Au/H/Ge(100)-(2×1) (single Au adatom, one H per dimer atom) by r2SCAN+rVV10 (remark: it has partly or wholly broken a bond of the surface) => dTS(ad–H), shortest, lowest-barrier hop 1.60 Å, adatom z coordinate at the saddle point of the easiest hop, with the clean surface's topmost atom at z = 0 0.00 Å, QTAIM (Bader) charge at the saddle point of the lowest-barrier hop -0.14 e, magnitude of the Hirshfeld atomic spin population N↑ − N↓ of the adatom at the easiest hop's saddle point 0.08 μ_B
isolated Sb atom on TiN(111) precovered with 1 ML of NH at the next-layer N positions by r2SCAN+rVV10 (remark: an idealized termination) => dTS(ad–H), shortest, lowest-barrier hop 1.76 Å, adatom z coordinate at the saddle point of the easiest hop, with the clean surface's topmost atom at z = 0 0.81 Å, QTAIM (Bader) charge at the saddle point of the lowest-barrier hop 1.26 e, magnitude of the Hirshfeld atomic spin population N↑ − N↓ of the adatom at the easiest hop's saddle point 0.00 μ_B